Compound	Space group	Case	Method	Remark	Average outward breathing displacement of the defect's nearest neighbours [Å]	Displacement d_max of the most displaced host atom [Å]
Mo2NbTi	No. 225	neutral niobium vacancy, calculated in a cell of 32 atoms	DFT-r2SCAN	-	-0.187	0.187
CoV15	No. 65	neutral vanadium vacancy (site 3 of 7), calculated in a cell of 32 atoms	DFT-r2SCAN	-	-0.113	0.116
InAu5Ca4	No. 123	neutral gold on the calcium site (14-fold site), calculated in a cell of 40 atoms	DFT-r2SCAN	-	-0.069	0.139
La2BaSe3	No. 164	neutral selenium vacancy (next to 3 Ba and 3 La), calculated in a cell of 24 atoms	DFT-r2SCAN	-	0.015	0.042
AlGaZnSe3Te	No. 1	neutral zinc on the gallium site, calculated in a cell of 35 atoms	DFT-r2SCAN	-	0.017	0.104
Ru2TaHf3	No. 123	neutral tantalum vacancy, calculated in a cell of 24 atoms	DFT-PBEsol	-	-0.020	0.062
Ti2MnIr2NiAl2	P-4m2	neutral Mn-on-Ir antisite (site 2 of 2), 32-atom cell	DFT-PBEsol	-	-0.050	0.067
MgBaSi	No. 62	neutral magnesium vacancy, calculated in a cell of 24 atoms	DFT-r2SCAN	-	0.163	0.344
Fe11Ge5	No. 221	neutral iron on the germanium site (site 2 of 3), calculated in a cell of 32 atoms	DFT-r2SCAN	-	-0.040	0.040
ordered In0.75Al0.25P0.625As0.375	No. 1	neutral phosphorus vacancy (site 3 of 5), calculated in a cell of 32 atoms	DFT-r2SCAN	-	-0.193	0.703
Sn2Pt9Co	No. 123	neutral platinum on the tin site, calculated in a cell of 24 atoms	DFT-r2SCAN	not the ground state	-0.009	0.079
Ag2HgGeS2Se2	C2	neutral Se-on-S antisite, 32-atom cell	DFT-HSE06	-	0.098	0.185
Al3PtY3Si2	No. 189	neutral yttrium vacancy, calculated in a cell of 27 atoms	DFT-r2SCAN	-	-0.039	0.071
Al2GaBAs4	No. 160	neutral aluminum vacancy (site 1 of 2), calculated in a cell of 32 atoms	DFT-r2SCAN	-	-0.129	0.191
K3ScCl6	R-3	neutral Sc-on-K antisite (site 1 of 2), 30-atom cell	DFT-PBEsol	-	-0.438	0.526
Al3Cu2RhZr3	No. 157	neutral zirconium vacancy, calculated in a cell of 27 atoms	DFT-r2SCAN	-	-0.004	0.180